- β-Si3N4 [P63/m], B on Si's site next to a vacancy of N, charge -1, spin 1/2, on the N site with 3 Si at a mean 1.73 Å, about Cs symmetry, nucleus: N with 3 Si at 1.70 to 1.83 Å, 1.83 Å from the atom with the most spin: DD-PBE0 on HSE06 geometries (remark: this charge is never the stable one) ¹⁴N isotropic hyperfine coupling constant 57.8 MHz, ¹⁴N anisotropic hyperfine constant b (A∥ = a + 2b) 3.28 MHz, C_Q(¹⁴N) -2.33 MHz, atomic spin population (Voronoi partitioning) 0.089 electrons
- Si2N2O [Cmc21], vacancy of Si next to interstitial H, charge -2, spin 1/2, about C1 symmetry, nucleus: N with 2 Si at 1.62 to 1.63 Å, 3.09 Å from the atom with the most spin: PBEsol on HSE06 geometries ¹⁴N isotropic hyperfine coupling constant 16.0 MHz, ¹⁴N anisotropic hyperfine constant b (A∥ = a + 2b) 4.21 MHz, C_Q(¹⁴N) -1.16 MHz, atomic spin population (Voronoi partitioning) 0.095 electrons
- wurtzite GaN [P63mc], Sb on N's site, charge +2, spin 1, about C1 symmetry, nucleus: N with 4 Ga at 1.90 to 1.98 Å, 3.25 Å from the atom with the most spin, mean of 2 alike: DD-PBE0 on HSE06 geometries (remark: the ground state is unsure) ¹⁴N isotropic hyperfine coupling constant 5.25 MHz, ¹⁴N anisotropic hyperfine constant b (A∥ = a + 2b) 2.52 MHz, C_Q(¹⁴N) 0.53 MHz, atomic spin population (Voronoi partitioning) 0.096 electrons
- h-BN, (Hᵢ–Hᵢ) defect complex, at the measured lattice, charge -1, spin 1/2, about C2h symmetry, nucleus: N with 3 B at 1.44 to 1.45 Å, 3.49 Å from the atom with the most spin, mean of 2 alike: HSE (remark: this charge is never the stable one) ¹⁴N isotropic hyperfine coupling constant 0.06 MHz, ¹⁴N anisotropic hyperfine constant b (A∥ = a + 2b) 0.25 MHz, C_Q(¹⁴N) -0.13 MHz, electric field gradient asymmetry parameter 0.17, atomic spin population (Voronoi partitioning) 0.004 electrons, p-projected spin magnetization within the atom's PAW sphere 0.003 electrons